First-principles data

With r2SCAN, we obtain for Ag5Sn2 (C2/c) a N(EF) of 0.28 per eV per atom. With r2SCAN+rVV10, we obtain for PtS4Sb (C2/m) a N(EF) of 0.65 per eV per atom. Calculations on MgN4NbSc2 (P2/m) with r2SCAN yield a N(EF) of 0.16 per eV per atom. Calculations on CuMn2Ti3 (P4/mmm) with r2SCAN yield a N(EF) of 0.97 per eV per atom. With r2SCAN+U, we obtain for EuNpO4 (R-3m) a N(EF) of 0.21 per eV per atom. With r2SCAN, we obtain for Ti2WPd (P4/mmm) a N(EF) of 0.61 per eV per atom. Calculations on LaNiP2Pd (P4/nmm) with r2SCAN yield a N(EF) of 0.36 per eV per atom. With r2SCAN, we obtain for Sr5Ca2Sn3N2 (Cmmm) a N(EF) of 0.15 per eV per atom. Calculations on Ba4BiSn (I4_1/amd) with r2SCAN yield a N(EF) of 0.32 per eV per atom. Calculations on AlAuY2 (P4/mmm) with r2SCAN yield a N(EF) of 0.47 per eV per atom. With r2SCAN, we obtain for B2Fe2Y (P-1) a N(EF) of 0.49 per eV per atom. With r2SCAN, we obtain for MAX-phase GaNTi2 a N(EF) of 0.41 per eV per atom.